Computed values

| Compound | Symmetry | Method | Result |
|---|---|---|---|
| orthorhombic RbBi(SCN)4 | P21212, no. 18 | r2SCAN | √⟨u²⟩ per Cartesian component for Rb at 0 K 0.063 Å; √⟨u²⟩ per Cartesian component for Bi at 0 K 0.040 Å; √⟨u²⟩ per Cartesian component for C at 0 K 0.070 Å; √⟨u²⟩ per Cartesian component for N at 0 K 0.076 Å; √⟨u²⟩ per Cartesian component for S at 0 K 0.070 Å |
| cubic Ba2SrSeO6 | Fm-3m, no. 225 | r2SCAN | √⟨u²⟩ per Cartesian component for Ba at 0 K 0.038 Å; √⟨u²⟩ per Cartesian component for Sr at 0 K 0.035 Å; √⟨u²⟩ per Cartesian component for Se at 0 K 0.031 Å; √⟨u²⟩ per Cartesian component for O at 0 K 0.062 Å |
| rhombohedral La2MgPtO6 | R-3, no. 148 | r2SCAN | √⟨u²⟩ per Cartesian component for La at 0 K 0.035 Å; √⟨u²⟩ per Cartesian component for Mg at 0 K 0.047 Å; √⟨u²⟩ per Cartesian component for Pt at 0 K 0.025 Å; √⟨u²⟩ per Cartesian component for O at 0 K 0.060 Å |
| monoclinic Rb3KTl2Cl6 | C2/m, no. 12 | r2SCAN+rVV10 | √⟨u²⟩ per Cartesian component for Rb at 0 K 0.057 Å; √⟨u²⟩ per Cartesian component for K at 0 K 0.067 Å; √⟨u²⟩ per Cartesian component for Tl at 0 K 0.048 Å; √⟨u²⟩ per Cartesian component for Cl at 0 K 0.070 Å |
| Ti3B2 | P4/mbm | r2SCAN | √⟨u²⟩ per Cartesian component for Ti at 0 K 0.039 Å; √⟨u²⟩ per Cartesian component for B at 0 K 0.058 Å |
| La4FeOS6 | Cm | r2SCAN | √⟨u²⟩ per Cartesian component for La at 0 K 0.039 Å; √⟨u²⟩ per Cartesian component for Fe at 0 K 0.049 Å; √⟨u²⟩ per Cartesian component for O at 0 K 0.059 Å; √⟨u²⟩ per Cartesian component for S at 0 K 0.055 Å |
| 3R-ZrCl2 | - | r2SCAN+rVV10 | √⟨u²⟩ per Cartesian component for Zr at 0 K 0.035 Å; √⟨u²⟩ per Cartesian component for Cl at 0 K 0.049 Å |
| orthorhombic ZnTeO3 | Pbca, no. 61 | r2SCAN | √⟨u²⟩ per Cartesian component for Zn at 0 K 0.045 Å; √⟨u²⟩ per Cartesian component for Te at 0 K 0.035 Å; √⟨u²⟩ per Cartesian component for O at 0 K 0.062 Å |